[r2SCAN meta-GGA] interfacial S in the Mo(110)/Ti-TiN(111) coincidence interface (Ti-terminated TiN), interfacial solute density of one atom per 0.98 nm², 14:13 surface cells in coincidence at 0.8°, TiN side strained by 0.2% and -2.7% (remark: not checked against measurements; an idealized interface, with no sites tried inside the TiN): surface segregation energy, substitutional solute in bulk Mo to the Mo fracture surface, negative if bound = -4.69 eV
[harmonic transition-state theory on r2SCAN+rVV10//rev-vdW-DF2] conversion of the ring species cyclo[CCH(O)CHCH2CHCH]* to cyclo[CCH(O)CHCHCHCH]* with release of H* onto Ir(211) (remark: the same calculation in rev-vdW-DF2 missed its lab check on barriers): log10 kf(200 °C) in s⁻¹ = 8.4, log10 kf(300 °C) in s⁻¹ = 9.3, log10 kf(400 °C) in s⁻¹ = 9.9, log10 of the backward rate constant in site⁻¹ s⁻¹ at 300 °C and unit coverages = 4.2
[HSE06 + Boltzmann transport with a constant mean free path] Hg19Cs5 (space group I4/m, #87), r2SCAN-relaxed structure (remark: not checked against measurements): transverse orbital magnetoresistance ratio averaged over three axes for field times mean free path of 100 T nm = 5.5 %, transverse orbital magnetoresistance ratio averaged over three axes for field times mean free path of 1000 T nm = 86 %, ordinary (orbital) longitudinal magnetoresistance averaged over three axes at a field–mean-free-path product of 100 T nm = 2.3 %, ordinary (orbital) longitudinal magnetoresistance averaged over three axes at a field–mean-free-path product of 1000 T nm = 27 %
[DFT-LDA] ZrO2 (polar orthorhombic, No. 29) doped with Sr and Ta on 3.12% and 6.25% of the cation sites respectively, unstressed, one Zr29Ta2SrO64 special quasi-random structure, single-domain, long axis labelled 1, positive 3 along the polarization relative to the fluorite parent phase (remark: not checked against measurements): C11 = 388 GPa, C22 = 382 GPa, C33 = 357 GPa, C23 = 130 GPa, C13 = 125 GPa, C12 = 162 GPa
[r2SCAN+rVV10] Ir single atom + 2 V_Se2 (adjacent columns) in free-standing 1H-WSe2 monolayer, adatom at its binding site: net Bader charge of Ir = -0.75 e, Ir magnetic moment (Hirshfeld) = 0.58 Bohr magnetons, total magnetic moment = 3 Bohr magnetons, shortest Ir–W interatomic distance = 2.39 angstrom, shortest Ir–Se interatomic distance = 2.56 angstrom
[RPBE//r2SCAN+rVV10] amorphous HfO2 surface with an F coverage of 6.7 nm⁻², reaction Hf(py)* + pyridine(g) → Hf(py)2* (py = pyridine) at a top Hf atom (originally bonded to 5 F and 1 O), surface unit cell of 1.19 nm² (remark: not checked against measurements; a state may be metastable; one patch of a glass that a learned potential made; the surface is metastable, as it has a lower form): reaction energy of ligand uptake = -0.54 eV
[r2SCAN meta-GGA] Σ29 (730)[001] symmetric tilt grain boundary in rock-salt TiN: shortest nitrogen-nitrogen distance = 2.80 angstrom, minimum N–Ti separation = 1.97 angstrom, shortest titanium-titanium distance = 2.82 angstrom
[HSE06 (partly with r2SCAN force constants) + T-matrix and Boltzmann transport] wurtzite gallium nitride, Cd dopant on a Ga site (Cd_Ga), charge state -1, free-carrier scattering neglected, defect concentration 1 × 10²⁰ cm⁻³, T = 300 K, RTA (remark: the same calculation in r2SCAN missed its lab check on dopants that give free carriers; the defect's scattering is probably a little low): phonon frequency at 50% cumulative lattice thermal conductivity = 2.0 THz, mean free path below which phonons carry 50% of the heat = 840 nm
[PBE0-D3(BJ)/SMD//B3LYP-D4 with no outer waters and a literature proton hydration energy] formation of [Pb(OH)(H2O)4]⁺(aq) from [Pb(H2O)6]²⁺(aq) with release of H⁺ and H2O into solution (remark: the same calculation in ωB97M-V/SMD missed its lab check; the method's mean absolute error on like measurements is 4.1 log units): pK_a at 25 °C = 7.4
[LAK ΔSCF on r2SCAN geometries] amorphous InGaZnO4, O atom (neighbours Ga at 1.88 Å (which has 4 O), Zn at 2.04 Å (4 O), In at 2.11 Å (5 O), Zn at 2.37 Å (4 O); 2.05 Å from the defect) at an O vacancy (charge +2; the missing O was bonded to 2 In and 2 Zn; nearest metals Zn at 2.1 Å, In at 2.3 Å, In at 2.4 Å, Zn at 2.6 Å and Ga at 3.2 Å) (remark: not checked against measurements; a learned potential made the glass; without the cell's charged background, about 0.2 eV higher per unit of positive charge): O 1s XPS binding energy shift vs. the mean over O atoms in the defect-free film = 0.53 eV
[DFT-LDA] perovskite polymorph of LaScO3, (111) film biaxially strained by -2%, P21/c structure, pseudo-cubic cell with a ≤ b ≤ c, single domain, clamped at constant strain, 0 K (remark: not checked against measurements): smallest principal component of the static permittivity tensor = 25.9, intermediate principal component of the diagonalized static dielectric tensor = 28.1, static relative permittivity εr (maximum principal value) = 28.1
[DD-PBE0] hydrogen interstitial defect in amorphous In-Ga-Zn oxide of metal composition In:Ga:Zn = 5:1:6 (remark: a learned potential made the glass; not checked against measurements): inter-sample SD of the (+1/-1) defect transition level from each charge state's minimum-energy site (non-hydride configurations excluded at q = -1) = 0.11 eV